PBEsol gives AlCu (10-10) [R-3m] (4.0-Å-thick slab) a nearest-neighbor distance averaged over all atoms of 2.478 Å, a z_max − z_min of the slab's atomic positions of 2.495 Å and a minimum atomic pair distance r_min of 2.467 Å.

r2SCAN predicts that hexagonal tungsten silicide (0001) [P6_222] (6.6-Å-thick slab) has a nearest-neighbor distance averaged over all atoms of 2.515 Å, a z_max − z_min of the slab's atomic positions of 4.538 Å and a minimum atomic pair distance r_min of 2.438 Å.

PBE gives a (11-20) film of In2PSb (about 8 Å thick (on the ordered crystal's own axes), with N for the outermost P) a nearest-neighbor distance averaged over all atoms of 2.426 Å, a distance between the outermost atomic planes of 6.897 Å and a nearest-neighbour distance from a substitution site to the rest of the slab of 2.180 Å.

PBEsol gives the (001) facet of AlTaO4 (aluminum orthotantalate) [C2/m] (6.2-Å-thick slab) a nearest-neighbor distance averaged over all atoms of 1.867 Å, a z_max − z_min of the slab's atomic positions of 4.604 Å and a minimum atomic pair distance r_min of 1.800 Å.

PBE gives the (110) facet of β-brass (CuZn) [Pm-3m] (10.5-Å-thick slab) a nearest-neighbor distance averaged over all atoms of 2.554 Å, a z_max − z_min of the slab's atomic positions of 8.603 Å and a minimum atomic pair distance r_min of 2.531 Å.

PBEsol gives the (11-20) surface of Al3AsSb2 [P3m1] (4.2 Å film) a nearest-neighbor distance averaged over all atoms of 2.517 Å, a z_max − z_min of the slab's atomic positions of 2.875 Å and a minimum atomic pair distance r_min of 2.405 Å.

PBEsol predicts that rutile chromium(IV) oxide (001) [P4_2/mnm] (7.2-Å-thick slab) has a nearest-neighbor distance averaged over all atoms of 1.776 Å, a z_max − z_min of the slab's atomic positions of 6.235 Å and a minimum atomic pair distance r_min of 1.699 Å.

PBE gives CsCl-type ScRu (110) (6.8-Å-thick slab) a nearest-neighbor distance averaged over all atoms of 2.735 Å, a z_max − z_min of the slab's atomic positions of 4.496 Å and a minimum atomic pair distance r_min of 2.708 Å.

r2SCAN+D3(BJ) gives a nanosheet of VMoO5 (vanadyl molybdate) [P4/n] (thickness of 2 layers) a nearest-neighbor distance averaged over all atoms of 1.710 Å, a distance between the outermost atomic planes of 10.48 Å and an avg. interlayer spacing of 4.346 Å.

PBEsol predicts that TiTaSi2 (100) [Immm] (3.5-Å-thick slab) has a nearest-neighbor distance averaged over all atoms of 2.544 Å, a z_max − z_min of the slab's atomic positions of 1.952 Å and a minimum atomic pair distance r_min of 2.534 Å.

PBE predicts that Ge2BiSbTe5 (010) [Cm] (9.3-Å-thick slab) has a nearest-neighbor distance averaged over all atoms of 2.825 Å, a z_max − z_min of the slab's atomic positions of 6.482 Å and a minimum atomic pair distance r_min of 2.734 Å.

PBEsol predicts that Heusler LiAg2Sn (110) (6.9-Å-thick slab) has a nearest-neighbor distance averaged over all atoms of 2.744 Å, a z_max − z_min of the slab's atomic positions of 5.020 Å and a minimum atomic pair distance r_min of 2.664 Å.